Calculated properties

cubic Y₆Al₂C(1 1 1) surface in Fm-3m, film thickness 5.5 Å / HSE06 hybrid DFT / density of states within about 0.2 eV of the Fermi energy: 1.057 states/eV per atom
orthorhombic Zn₂HgS₃ in Cmc2₁ / r2SCAN+D3(BJ)-ATM+SOC / electron effective mass m*: 0.16 m0
monoclinic HfRh₆Al₅ in C2/m, neutral Hf antisite on the Al site (site 2 of 3), 36-atom supercell, referenced to the pure elements / PET-OMat-S (machine-learned potential) / formation energy: 0.64 eV
monoclinic Y₃Zn₁₁ in C2/m, neutral interstitial O atom, 28-atom cell, Y-rich growth conditions / HSE06 hybrid DFT (remark: doubtful: it includes the strain energy of another functional's geometry) / formation energy: -3.11 eV
tetragonal W₂Mo₅(0 0 1) surface in I4/mmm, film thickness 11.0 Å / rVV10 / calculated band-gap energy: 0.00 eV
orthorhombic AuCu₃In(0 0 1) surface in Imma, film thickness 6.4 Å / optPBE-vdW / density of states within about 0.2 eV of the Fermi energy: 0.301 states/eV per atom
monoclinic Si in P2₁/m, neutral vacancy (site 3 of 9), 36-atom supercell, referenced to the pure elements / GFN1-xTB (tight binding) (remark: doubtful: the cell, or its vacuum, may be too small for this result) / formation energy: 2.68 eV
TaNbIn in I4mm, neutral Ta vacancy, 27-atom cell / r2SCAN meta-GGA / average nearest-neighbor outward relaxation at the defect site: -0.019 angstrom / maximum host-atom displacement Δr_max: 0.123 angstrom
trigonal NiCu₅Al₄ in P3m1, Sn dopant on an Al site (site 1 of 4), Sn doping level: 8.33% / HSE12s / spin polarization near the Fermi level: -3.84 % / largest local spin magnetic moment μ_spin: 1.391 Bohr magnetons
Pd₂Te, (001)-oriented film, roughly 12 Å in thickness, outermost Pd sites occupied by Ni / SCAN+rVV10 / work function φ: 4.41 eV
orthorhombic TaVFe₂P₂ in Pmn2₁ / HSE03 / calculated band-gap energy: 0.00 eV
tetragonal HfRuPtSi₂(1 0 0) surface in I-4m2, film thickness 3.9 Å / r2SCAN+rVV10+SOC / calculated band-gap energy: 0.00 eV
monoclinic Co₂Ni₃Al₂(1 0 0) surface in C2/m, film thickness 11.2 Å / HSE06 hybrid DFT (remark: doubtful: the cells may be in different spin or electronic states, so their differences needn't come from the stated change) / largest local spin magnetic moment μ_spin: 2.112 Bohr magnetons
Ba2OsH6 in Fm-3m, (111) surface, 18.4 Å film / HSE06 hybrid DFT / ionization potential: 3.25 eV
tetragonal RuPtNi₂(1 1 0) surface in P4/mmm, film thickness 7.4 Å / DFT-LDA / work function φ: 5.49 eV
pyrite-type RuS₂ in Pa-3 / r2SCAN meta-GGA / calculated band-gap energy: 0.89 eV [measured: band gap = 1.4 eV (laurite, approximate value)]
tetragonal Fe₃Co₅ in I4/mmm / AM05 / magnetic moment per atom: 1.94 μ_B/atom
Li2Cu2TiS4 in I-42m, (001) surface, 11.2 Å film / HISS / CBM depth below vacuum: 1.69 eV
BaNiGe2 in R-3m, (11-20) surface, 6.1 Å film / HSEsol+SOC / work function φ: 3.16 eV
tetragonal Ru₂PtNiAl₄(1 1 0) surface in P4/mmm, film thickness 8.5 Å / HSE06 hybrid DFT / density of states within about 0.2 eV of the Fermi energy: 0.284 states/eV per atom
monoclinic Ag₂CuIn₄(1 1 0) surface in C2/m, film thickness 12.2 Å / r2SCAN meta-GGA (remark: doubtful) / density of states within about 0.2 eV of the Fermi energy: 0.411 states/eV per atom
VW2Cr3 in P4/mmm, (110) surface, 4.2 Å film / vdW-DF-cx (remark: doubtful: it includes the strain energy of another functional's geometry) / surface energy: 3.67 J/m²
hexagonal Sc₆RuGa₂(10-10) surface in P-62m, film thickness 13.2 Å / r2SCAN+SOC / density of states within about 0.2 eV of the Fermi energy: 1.185 states/eV per atom
tetragonal BaTiN₂ in P4/nmm, Al dopant on a Ti site, 1/8 substitution / DFT (PBEsol) (remark: doubtful) / net spin magnetic moment per cell: 0.333 Bohr magnetons / largest local spin magnetic moment μ_spin: 0.104 Bohr magnetons